Calculations on Ti2NbRuN4 (P-6m2, hexagonal) with MS-PBEl yield a near-Fermi-level density of states (DOS, window half-width ≈ 0.2 eV) of 0.471 states/eV per atom.
Calculations on Y2AsBi (P4/mmm, tetragonal) with MS2 yield a near-Fermi-level density of states (DOS, window half-width ≈ 0.2 eV) of 0.105 states/eV per atom.
With PBEsol, we obtain for ZrMoN2 (R-3m, rhombohedral) a near-Fermi-level density of states (DOS, window half-width ≈ 0.2 eV) of 0.529 states/eV per atom and an average vF of 4.956 10⁵ m/s.
Calculations on Y2CrMoCSi2 (Cm) with HSE06 yield a near-Fermi-level density of states (DOS, window half-width ≈ 0.2 eV) of 0.184 states/eV per atom.
Calculations on MoRu5 (Cmmm, orthorhombic) with r2SCAN-L yield a near-Fermi-level density of states (DOS, window half-width ≈ 0.2 eV) of 1.134 states/eV per atom.
Calculations on CdLaAu2Zn2 (P-3m1, trigonal) (uniaxially strained by +0.75% along [11-20]) with HSE06 yield a near-Fermi-level density of states (DOS, window half-width ≈ 0.2 eV) of 0.438 states/eV per atom, an energy difference ΔE with respect to the unstrained lattice of 0.363 meV per atom and a uniaxial stress (tension positive) of 0.698 GPa.
With r2SCAN+SOC, we obtain for WAlO4 (Cmmm, orthorhombic) (uniaxially strained by +0.75% along [010]) a near-Fermi-level density of states (DOS, window half-width ≈ 0.2 eV) of 0.170 states/eV per atom.
With LAK, we obtain for HgGeBi2 (I-42d, tetragonal) (uniaxially strained by +1.6% along [110]) a near-Fermi-level density of states (DOS, window half-width ≈ 0.2 eV) of 0.140 states/eV per atom.